We ran PET-MAD (a learned potential) on Rh Σ3(111) with substitutional F at both the expanded and compressed GB sites and found that its per-defect segregation energy is -2.08 eV, its grain boundary energy (GBE) is -10.6 J/m² and its excess volume Vex is 3.34 angstrom. When the Ru (10-11) GB with interstitial C (site 1) and two Ru vacancies (loose and tight sites) is calculated with PET-MAD (a learned potential), the per-defect segregation energy is -1.71 eV, the grain boundary energy (GBE) is -0.364 J/m² and the excess volume Vex is 0.437 angstrom. When a Σ17(223) grain boundary in Cu with S in hole 2 and its roomy atom taken out and its tight atom taken out is calculated with PET-MAD (a learned potential), the per-defect segregation energy is -0.767 eV and the excess volume Vex is 0.762 angstrom. We ran the mean of r2SCAN and BEEF-vdW on oxygen on a monolayer of Pt on Ir(111), after 1000 L of O2 at 250 K and found that its adsorption energy of the last O atoms added is -0.636 eV and its adsorption energy averaged over all adsorbed O atoms is -0.567 eV. When substitutional P on Si site 1 of plane 3, with 4 Si nearest neighbors, in sample 3 of an amorphous Ni0.50Si0.50 contact to Si is calculated with a tunnelling model on r2SCAN (VASP, relaxed), the log10 of the specific contact resistance in Ω cm² is -9.43. We ran r2SCAN (VASP, on a learned potential's structure, mesh: 2, spin orbit: False) on Si hopping along O-Sn(for Si⁴⁺)-O at a rough Si(001)/SiO2 interface (around 13: Si-O-Si 132° and 121°) at +6.0% strain and found that its formation energy referenced to the atom in crystalline Si is 0.776 eV and its reaction energy of the hop is 0.221 eV. We ran a tunnelling model on r2SCAN (VASP, unrelaxed) on the Se-doped a-Ti0.50Si0.50/Si contact (wide sample 1, dopant on Si site 1 in the film, next to 4 Ti + 3 Si) and found that its log10 of the specific contact resistance in Ω cm² is -9.35. We ran PET-MAD (a learned potential) on chemisorbed O on 1 ML V/Rh(111) strained by +1.5% and found that its E_ads(O) at 1/4 ML is -6.58 eV, its adsorption energy E_ads of the O added between 1/4 and 1/2 ML is -6.17 eV, its differential Ead of O (θ from 1/2 to 1 ML) is -5.28 eV and its ν⊥(O) at 1/4 ML is 521 1/cm. We ran PET-MAD (a learned potential) on O-covered Nb(110) under a strain of -2.5% and found that its E_ads(O) at 1/4 ML is -5.74 eV, its adsorption energy E_ads of the O added between 1/4 and 1/2 ML is -5.43 eV, its differential Ead of O (θ from 1/2 to 1 ML) is -4.93 eV and its ν⊥(O) at 1/4 ML is 488 1/cm. We ran PET-MAD (a learned potential) on P hopping along O-Si⁴⁺-O at a thick Si(001)/SiO2 interface, model F (around 3: Si-O-Si 122° and 130°) at +4.0% strain and found that its formation energy referenced to the atom in crystalline Si is 4.05 eV and its reaction energy of the hop is -1.54 eV. When Be migration along O-Ge-O (Ge substituting for Si⁴⁺) at the Si(110)/SiO2 interface under +1.9% strain (model B, around site 8, Si-O-Si angles 129° and 139°) is calculated with hybrid DFT (HSE06), the reaction energy of the hop is -0.0238 eV and the migration barrier is 0.96 eV. We ran PET-MAD (a learned potential, unrelaxed) on the In-doped a-Ti0.50(Si,Ge)0.50 contact on Si0.5Ge0.5 (sample 15, dopant on Si site 1 in the film, next to 3 Ge + 2 Si) and found that its dopant segregation energy referenced to the bulk is 0.335 eV.